Cr5Mn (Cmmm)
functional: MEAM (force field)
lowest optical-branch frequency at the BZ center (negative for an imaginary mode): 103.9 cm⁻¹

Hf2AlO (P63/mmc)
functional: PBEsol
lowest optical-branch frequency at the BZ center (negative for an imaginary mode): 60.59 cm⁻¹

ordered Cd0.5Hg0.5S0.25Se0.75 (P3m1)
functional: PBEsol
lowest optical-branch frequency at the BZ center (negative for an imaginary mode): 19.38 cm⁻¹

GdCu2Al3 (P6/mmm)
functional: PET-OMat-S (machine-learned potential)
lowest optical-branch frequency at the BZ center (negative for an imaginary mode): 118.0 cm⁻¹

L10 CoPt (P4/mmm)
functional: MACE-MPA-0 (machine-learned potential)
lowest optical-branch frequency at the BZ center (negative for an imaginary mode): 146.9 cm⁻¹

Cr7Ir (P4/mmm)
functional: SevenNet-0 (machine-learned potential)
lowest optical-branch frequency at the BZ center (negative for an imaginary mode): 53.77 cm⁻¹

PdIn5 (P4/mmm)
functional: PBEsol
lowest optical-branch frequency at the BZ center (negative for an imaginary mode): 56.21 cm⁻¹

FeIn5 (I4/mcm)
functional: PET-OMat-S (machine-learned potential)
lowest optical-branch frequency at the BZ center (negative for an imaginary mode): 30.62 cm⁻¹